Computed values

Sc2ZrNiAg2Al3 (Amm2) was studied in r²SCAN, where its electrons per atom (filled shells, Sc 3d) equals 1.8, its band centre from the Fermi level (filled shells, Sc 3d) equals -1.81 eV, its electrons per atom (filled shells, Zr 4d) equals 3.1, its band centre from the Fermi level (filled shells, Zr 4d) equals -1.85 eV, its electrons per atom (filled shells, Ni 3d) equals 8.9 and its band centre from the Fermi level (filled shells, Ni 3d) equals -2.23 eV.